[HSE06] PtNi3S6 (R-3), R-3 order with 50% unlike pairs: N(E) within ~0.4 eV of EF = 0.415 states/eV per atom
[PBEsol] Pt2Si3 (P-4c2), at the lattice parameters of Co2Si3: N(E) within ~0.4 eV of EF = 0.297 states/eV per atom
[PBEsol] MoS3 (P-421m): N(E) within ~0.4 eV of EF = 0.577 states/eV per atom
[rev-vdW-DF2] Ti2NbMoS8 (Pmm2), uniaxially strained by +1% along [100]: N(E) within ~0.4 eV of EF = 0.506 states/eV per atom, ΔE vs. the undeformed cell = 0.742 meV atom⁻¹, uniaxial tensile stress (negative in compression) = 1.491 GPa
[r2SCAN] Ru4Ag2CuNi5 (Cm), Cm configuration, 22% heteroatomic pairs: N(E) within ~0.4 eV of EF = 0.834 states/eV per atom, spin polarization near EF = -28.77 %, largest on-site spin moment = 1.717 μB, energy relative to the Cm ordering with 44% unlike pairs = -1.938 meV atom⁻¹
[LDA] KCrF6 (R-3), spins up-up-down: N(E) within ~0.4 eV of EF = 0.522 states/eV per atom, spin polarization near EF = 31.42 %, largest on-site spin moment = 0.784 μB, energy relative to the ferromagnetically initialized state = 34.13 meV per Cr atom
[revTPSS] AuSnSb (P4/nmm) (remark: doubtful): N(E) within ~0.4 eV of EF = 0.332 states/eV per atom
[r2SCAN] V4Rh4As3P (Pm), on the lattice of Nb4Rh4As3P: N(E) within ~0.4 eV of EF = 0.713 states/eV per atom, spin polarization near EF = 22.18 %, largest on-site spin moment = 1.843 μB
[PBEsol] Cr3Rh13 (Amm2), at 16 gigapascals (remark: doubtful): N(E) within ~0.4 eV of EF = 1.111 states/eV per atom, spin polarization near EF = -0.01 %, largest on-site spin moment = 0.701 μB
[HSE06+D3(BJ)] ordered VS0.8Se1.2 (P3m1), uniaxially strained by -1.2% along [1-100]: N(E) within ~0.4 eV of EF = 0.416 states/eV per atom
[PBEsol] Nb2RuAl3 (P63/mmc): N(E) within ~0.4 eV of EF = 0.658 states/eV per atom, Hill shear modulus = 94.85 GPa, Hill Young's modulus EH = 241.6 GPa, C11 = 294.3 GPa, C12 = 100.1 GPa, C13 = 133.2 GPa
[r2SCAN+D3(BJ)-ATM] V2Pd2GeSi (Pmc21), on the lattice of Ta2Pd2GeSi: N(E) within ~0.4 eV of EF = 0.733 states/eV per atom, spin polarization near EF = 20.99 %, largest on-site spin moment = 1.671 μB
[HSE06] YMnC2 (Cmcm), spin spiral, turn angle 90°: N(E) within ~0.4 eV of EF = 0.198 states/eV per atom, largest on-site spin moment = 2.206 μB
[PBEsol] Ni3PtAg5 (Imm2), without spin polarization: N(E) within ~0.4 eV of EF = 1.149 states/eV per atom, energy with respect to the ferromagnetically initialized state = 3.72 meV per Ni atom
[WC] TiNiAl6 (C2), uniaxially strained by -2.4% along [100]: N(E) within ~0.4 eV of EF = 0.403 states/eV per atom
[rVV10] C4N5S3 (P-1), at 1.5 GPa: N(E) within ~0.4 eV of EF = 0.170 states/eV per atom
[HSE06] CrV2CN2 (Fmmm): N(E) within ~0.4 eV of EF = 0.207 states/eV per atom, spin polarization near EF = 8.07 %, largest on-site spin moment = 2.158 μB
[HSE06] FePt3Ni2 (P-1), C2/m-ordered: N(E) within ~0.4 eV of EF = 0.345 states/eV per atom, spin polarization near EF = -27.65 %, largest on-site spin moment = 3.518 μB
[rev-vdW-DF2] HfVTi3S10 (P3m1) (remark: doubtful: the average over energy may be far from the value at the Fermi level itself, and can even change the other way): N(E) within ~0.4 eV of EF = 0.337 states/eV per atom
[BEEF-vdW] Sc2CrNi9 (P4/mmm): N(E) within ~0.4 eV of EF = 1.006 states/eV per atom, spin polarization near EF = 33.66 %, largest on-site spin moment = 1.722 μB
[HSE06] Ti2CrCN2 (Fmm2), at 8 gigapascals: N(E) within ~0.4 eV of EF = 0.180 states/eV per atom, largest on-site spin moment = 2.377 μB
[r2SCAN-L] Pt5Ni2Si2Ge2 (P3m1): N(E) within ~0.4 eV of EF = 0.374 states/eV per atom
[rMS-RPBEl] Sc4Mn4PbSi3 (I4mm), ferromagnetic: N(E) within ~0.4 eV of EF = 0.628 states/eV per atom, spin polarization near EF = -15.70 %, largest on-site spin moment = 2.341 μB
[PBEsol] ordered Sr0.5Ca0.5Ni4Sn2 (I422): N(E) within ~0.4 eV of EF = 0.715 states/eV per atom